Calculated properties

[DFT (PBEsol)] orthorhombic K₂Na₂Te₄Ti (space group C222) (remark: doubtful): mean electron mass = 1.62 m_e
[r2SCAN meta-GGA] trigonal Ge₂LaZn₂ (space group P3̄m1): energy of formation = -0.45 eV/atom
[r2SCAN meta-GGA] rhombohedral InNi₂Y (space group R3̄m): calculated band gap = 0.00 eV
[PBEsol+U] tetragonal Cu₂LaLuO₂Te₂ (space group P4mm): hole mass (harmonic mean over directions) = 0.331 m_e, shear modulus (Hill average) = 29.29 GPa, Young's modulus (Hill average) = 78.20 GPa, elastic constant C11 = 159.2 GPa, elastic constant C12 = 44.62 GPa